Simulation summary

Calculations on C₂H₂ adsorbed on OH-terminated amorphous SiO₂ (4.1 OH nm⁻²) (coverage 0.69 per nm², intact) with ωB97M-V//r²SCAN+rVV10 (remark: the same calculation in r2SCAN+rVV10 missed its lab check; one small patch, and a learned potential made the glass; the surface is metastable, as it has a lower form; at best metastable, as a reacted form is lower in r2SCAN+rVV10) yield an adsorption energy (negative if bound) of -0.46 eV.